Crystal  Space group  System  Functional  Remark  Result
ordered Sc0.125Al0.875N  Cm  rhenium substituting for aluminum (ReAl), alloy with ordered site occupancy, 2a crystallographic site with 4 adjacent nitrogen atoms, 1.91 Å away on average  HSE  -  zero phonon line (electron capture at charge +2) 3.05 eV; relaxation energy (electron capture at charge +2) 0.66 eV; mean phonon energy (electron capture at charge +2) 85 meV; lower bound on the Huang Rhys factor (electron capture at charge +2) 7.7; classical barrier to nonradiative capture (electron capture at charge +2) 2.18 eV; emission peak if radiative (electron capture at charge +2) 2.40 eV
gas-phase ion-pair formation e⁻ + CoCp(C2Me2) → CoCp⁻ + MeC≡CMe⁺ + e⁻  -  C2Me2: 2-butyne  PBE0-D3(BJ)//ωB97X-D3(BJ)  not checked against measurements; a ground state's spin is unsure; a structure keeps a stray imaginary mode  thermochemical threshold energy at 0 K 10.40 eV
3C-SiC  F-43m  C on Si's site next to N on C's site, in its lowest form at each charge  DD-r2SCAN  not checked against measurements  relaxation volume (charge +1, Fermi level at the valence band top) -8.9 Å³; relaxation volume (charge +1, Fermi level at the conduction band bottom) -9.2 Å³; slope of the formation energy with tensile biaxial strain in the (001) plane (charge +1, Fermi level at the valence band top) 175 meV/%; slope of the formation energy with tensile strain under uniaxial stress along [110] (charge +1, Fermi level at the valence band top, minimum over orientations) 17 meV/%; slope of the formation energy with tensile strain under uniaxial stress along [110] (charge +1, Fermi level at the valence band top, maximum over orientations) 169 meV/%
glassy In2O3  -  In atom (bonded to 6 O; 2.50 Å from the defect) at interstitial H (charge +1; as a hydroxyl; nearest metals In at 2.4 Å, In at 2.4 Å, In at 2.5 Å, In at 2.7 Å and In at 3.5 Å)  r²SCAN  not checked against measurements; a learned potential made the glass; the structure isn't a minimum in HSE06; without the cell's charged background, about 0.2 eV higher per unit of positive charge; with the core hole its sign may differ  initial-state In 1s binding-energy shift (relative to its element's mean in the defect-free film) -0.36 eV; initial-state In 1s binding-energy shift (relative to the same atom without the defect) 0.03 eV
the reaction CH3CH2I* → C2H5* + I* on Rh(111) precovered with 1.9 (MeCp) per nm²  -  1.57 nm² cell  harmonic transition-state theory on RPBE//rev-vdW-DF2  -  log10 of the backward rate constant in s⁻¹ (300 °C, per site at unit coverages) -2.0
bare Al(111)  -  ordered monolayer of the alcohol C8H18O (R-OH → RO* + ½ H2, R = octyl), 3.63 molecules per nm², 1 per cell  BEEF-vdW on rev-vdW-DF2 geometries  not checked against measurements; a thicker slab binds a little more weakly  reaction energy per molecule (from the uncoated surface and the gas, negative if favourable) -1.53 eV
In-Ga-O in the amorphous phase (In:Ga at. ratio 1:1)  -  O atom (bonded to 3 Ga; 3.27 Å from the defect) at interstitial H (charge +1; as a hydroxyl; nearest metals Ga at 2.4 Å, Ga at 2.4 Å, In at 2.8 Å, In at 2.9 Å and Ga at 3.0 Å)  LAK on r2SCAN geometries  such values missed their lab check; a learned potential made the glass; includes a lasting rearrangement of the glass  quadrupole coupling C_Q of ¹⁷O 3.66 MHz
amorphous indium gallium zinc oxide with an atomic ratio of In:Ga:Zn = 1:1:4  -  O atom (neighbours Ga at 1.85 Å (which has 4 O), Zn at 1.89 Å (4 O), Zn at 1.92 Å (4 O)), undefected host, quenched structure no. 5  r²SCAN  not checked against measurements; a learned potential made the glass  initial-state O 1s binding-energy shift (relative to its element's mean in the defect-free film) -0.28 eV
clean GaAs(110)  -  etch step (*As)2(*AsH)GaF → the surface without it + GaF(g) (GaF leaving; once the site has reacted with 1 HF), simulation cell of 1.35 nm²  rev-vdW-DF2//r2SCAN+rVV10  not checked against measurements  reaction energy (to the separated products) 1.99 eV; desorption energy of the gaseous product 0.78 eV
amorphous In-Zn oxide (In:Zn = 2:1)  -  O atom (bonded to 3 In and 1 Zn at 1.99 to 2.33 Å), defect-free, quenched sample 7  r2SCAN with semicore states  such values missed their lab check; a learned potential made the glass  quadrupole coupling C_Q of ¹⁷O -2.92 MHz
amorphous indium gallium zinc oxide with an atomic ratio of In:Ga:Zn = 3:1:1  -  In atom (bonded to 4 O and 1 H; to 5 O without the defect; 1.80 Å from the defect) at an O vacancy with one H 2.1 Å away (charge -1; as H on metal; the missing O was bonded to 1 In and 3 Zn; the metals nearest to the vacant site are Zn at 1.6 Å, Zn at 1.9 Å, In at 2.0 Å, Zn at 2.7 Å and Zn at 3.3 Å)  HSE06 on r2SCAN geometries  such values missed their lab check, which had only other elements; a learned potential made the glass; it may ionize in a larger cell; metals trap two of the electrons, and in HSE06 such forms are almost never as stable as charge +1  quadrupole coupling C_Q of ¹¹⁵In -303 MHz
SiHCl3* → SiCl3* + H* on Cl-precovered, Si-terminated tetragonal MoSi2(112) (8.1 Cl/nm²)  -  in-plane cell area 1.24 nm²  rev-vdW-DF2  this method missed its lab check on clean surfaces' barriers; the surface itself rearranges; the layer has a lower arrangement that the search missed; the layer rearranges into a higher form than its reference, and a lower one may exist; may include a further rebuilding of the surface  activation barrier from the adsorbed reactant 2.31 eV
gas-phase ion-pair formation e⁻ + Si(GeH3)(NMe2)3 → Si(GeH3)(NMe2)2⁻ + NMe2⁺ (rearranged) + e⁻  -  -  B2GP-PLYP-D3(BJ)//ωB97X-D3(BJ)  not checked against measurements  thermochemical threshold energy at 0 K 8.45 eV
an extra Cl atom in amorphous Ta75Si25  -  mean over cells  r²SCAN  not checked against measurements; a most stable site has a host atom moved to another place, and a lower one may have been missed; the glass itself settled at a site, which makes this unsure; a learned potential made the glass  zero-point correction to the solution energy at the most stable site (from Cl2 gas) 0.04 eV; zero-point correction to the activation energy of diffusion -0.02 eV
abstraction reaction AlH(CH3)2 + F → AlH(CH2)(CH3) + HF in the gas phase  -  -  transition-state theory with Eckart tunneling on r2SCAN-D4//ωB97X-D3(BJ)  in ωB97M-V at 300 °C it's limited by collisions, so only an upper bound; overstated, as the saddle lies below the reactants; the pair may be trapped as a complex  log10 of the rate constant in cm³ molecule⁻¹ s⁻¹ (100 °C, high-pressure limit) -9.2; log10 of the rate constant in cm³ molecule⁻¹ s⁻¹ (200 °C, high-pressure limit) -9.2; log10 of the rate constant in cm³ molecule⁻¹ s⁻¹ (300 °C, high-pressure limit) -9.1; log10 of the rate constant in cm³ molecule⁻¹ s⁻¹ (400 °C, high-pressure limit) -9.1
clean GaN(10-10)  -  etch step ClF3(g) → ClF (on 1 N) + 2 F (each on 1 Ga) (ClF3 breaking its Cl-F bond), simulation cell of 0.99 nm²  r2SCAN+rVV10  the path was followed in a higher electronic state  zero-point correction to the reaction energy (from the separated reactants to the product) -0.02 eV
O vacancy with added F near the amorphous La2O3/amorphous SiO2 interface  -  0.5 Å from interface 1 on the amorphous La2O3 side  HSE  one site in one model; not checked against measurements  binding energy (positive if bound) relative to a free F atom (charge +1 before and after) 6.71 eV; binding energy (positive if bound) relative to a free F atom (Fermi level at mid-gap of amorphous La2O3) 6.49 eV
Ga-Zn-O in the amorphous phase (Ga:Zn at. ratio 1:2)  -  no defects  LAK ΔSCF on r2SCAN geometries  such values missed their lab check; a learned potential made the glass  change in the mean binding-energy difference O 1s less Zn 2p (relative to crystalline ZnO, highest of 7 quenched samples) -0.06 eV; scatter (1σ) of the change in the mean binding-energy difference O 1s less Zn 2p (over 7 quenched samples) 0.1 eV
TaN  P-6m2  bromine at an interstitial site (Br_i), ground-state configuration, Br kicks out N and occupies its site, 6 N + 6 Ta neighbours, host N off lattice sites, μ_Br from Br2(g)  PBEsol on rescaled r2SCAN geometries  not checked against measurements; the small cell strains the interstitial, raising its energy  solution energy (without zero-point energy) 11.36 eV; solution energy (with zero-point energy from r2SCAN) 11.41 eV
aqueous cleavage of the Ga-O bond of Ga(OH)2(H2O)-OSn(OH)3 (a cluster model of an oxide of In, Ga, Zn or Sn, such as IGZO or ITO) by oxalic acid  -  3 extra explicit H2O, [etchant] = 1 M, incoming ligand coordinates to the metal first  PBE0-D3(BJ)/SMD//B3LYP-D4  this method missed its lab check; the metal has fewer neighbors than in many solids, so may react far more easily than its film; the metal may hold too few waters; ωB97M-V's barriers on metals are below measured ones; forms with a further bridge, which can be much lower, were left out  Gibbs energy barrier at 25 °C (largest rise from the reactants or any minimum reached first) 46.8 kJ/mol; log10 of the Eyring rate per bond in s⁻¹ (25 °C, 1 mol/L of etchant) 4.6
ZnGaInO4  P2/m  tungsten-magnesium pair (WIn–MgZn), Ga and Zn ordered in rows, charge +1, spin 1, on the In site with 6 O at a mean 2.19 Å, about C1 symmetry, nucleus: Ga with 5 O at 1.86 to 2.16 Å, 3.6 Å from the atom with the most spin  PBEsol on HSE06 geometries  sensitive to the k-mesh; rough, as it's sensitive to the k-mesh; the isotropic part lacks core polarization  isotropic ⁶⁹Ga hyperfine coupling a 9.49 MHz; axial ⁶⁹Ga hyperfine coupling b (A∥ = a + 2b) 0.61 MHz
gas-phase dissociation Cu(thd)2⁺ → Cu(thd)⁺ + thd  -  thd: 2,2,6,6-tetramethyl-3,5-heptanedionato  ωB97M-V//ωB97X-D3(BJ)  not checked against measurements; a ground state's spin is unsure  dissociation energy at 0 K 3.18 eV
clean SrO-terminated tetragonal SrTiO3(001) surface after substitution of 0.8 O nm⁻² by 2 Br each  -  surface area of 1.21 nm² per cell  RPBE//r2SCAN+rVV10  -  shift of the vacuum level from the unmodified surface (against the potential deep in the slab) 1.81 eV
bare Cu(110)  -  ordered monolayer of the phosphonic acid C8H19O3P (R-PO(OH)2 → RPO3H* + ½ H2, R = octyl)  optB88-vdW on rev-vdW-DF2 geometries  this kind of calculation missed its lab check  packing density with the lowest energy per molecule (out of 3.19, 3.72 and 4.46) 4.46 molecules/nm²
amorphous indium gallium zinc oxide with an atomic ratio of In:Ga:Zn = 5:1:3  -  O atom (bonded to 1 In, 1 Ga and 2 Zn at 1.93 to 2.27 Å), undefected host, quenched structure no. 5  LAK on r2SCAN geometries  such values missed their lab check; a learned potential made the glass  quadrupole coupling C_Q of ¹⁷O 2.11 MHz
GaAs (F-43m) with 6.25% of the Ga atoms replaced by Tl (1.4×10²¹ cm⁻³)  -  periodic neutral impurities, r2SCAN lattice of the undoped host, spin-orbit coupling neglected  LAK on r2SCAN geometries  not checked against measurements  dopant scattering potential for electrons (rms matrix element times cell volume, between states 1.11 Å⁻¹ apart and 0.41 eV from the band edge) 28 eV Å³
amorphous In-Ga oxide (In:Ga = 1:2)  -  O atom (neighbours Ga at 1.83 Å (which has 4 O), In at 2.08 Å (5 O), In at 2.20 Å (6 O)), defect-free, quenched sample 3, 1 eV broadening, energy scale calibrated to ZnO's measured peak  r2SCAN with half a core hole  not checked against measurements; a learned potential made the glass  peak cross-section of the O K-edge absorption (1st of 2 peaks) 0.77 Mb; peak cross-section of the O K-edge absorption (2nd of 2 peaks) 1.28 Mb
amorphous In-Ga-Zn oxide (In:Ga:Zn = 1:4:1)  -  Ga atom (neighbours O at 1.86, 1.87 and 1.90 Å; H at 1.55 Å; nearest metal Zn at 2.96 Å; 1.55 Å from the defect) at an O vacancy holding one H (charge +1; as H on metal; the missing O was bonded to 1 In and 3 Ga; nearest metals Ga at 1.9 Å, Ga at 2.1 Å, Ga at 2.5 Å, In at 2.5 Å and Ga at 3.2 Å)  HSE06 ΔSCF on r2SCAN geometries  not checked against measurements; a learned potential made the glass; without the cell's charged background, about 0.2 eV higher per unit of positive charge  core-level Ga 2p binding-energy shift (relative to its element's mean in the defect-free film) 0.33 eV
m-HfO2  -  hydrogen-tantalum pair (H_i–Ta_Hf), charge -1, C1 symmetry, local vibrational mode: the highest of 3, mainly a stretch of Ta-H  HSE06 at r2SCAN's lattice  -  harmonic wavenumber 1762 cm-1
LaAlO3 with an amorphous structure  -  reaction Al-O + H2 → Al-H + H-O of one molecule with one Al-O bond, reaction at Al in 5-fold O coordination, cleaving a representative 1.81 Å bond to O that is linked to 2 Al and 1 La at 114° and 125° to the cleaved bond  r2SCAN on r2SCAN+rVV10 geometries  the same calculation in r2SCAN+rVV10 missed its lab check on reaction energies; a learned potential made the glass; other bonds change too; the search is unsure in glasses with a metal; the attacked bond doesn't fully break  reaction energy (from the free gas and the empty glass, negative if favourable) 1.72 eV
BN  F-43m  Cu on B's site, net spin 2 μB at charge 0 and 1 μB at charge -1, in a metastable form at charge 0  HISS  the carrier changes its orbital on the way; such barriers missed their lab check, and real ones can be far lower  Marcus capture barrier (hole capture at charge -1) 1.55 eV
Rh cluster of 5 atoms on the Si(111) surface, each top Si site bearing a single CH3  -  most stable structure located, not reacted with the substrate  GGA-PBEsol  the same calculation in r2SCAN+rVV10 missed its lab check; may include a change of the surface itself; an atom lies within the surface; the lowest form lies wholly beneath the top layer; a much lower form may have been missed; the flat form isn't level  binding energy per atom against isolated adatoms (positive if bound) 0.86 eV; energy to detach one atom as an isolated adatom 1.04 eV